Benchmark for YNi4In (F-43m)

Lattice constant a: calculated: DFT (r2SCAN) 6.988 Å; DFT (PBEsol) 6.949 Å | expt.: 7.034 Å (MgCu4Sn type)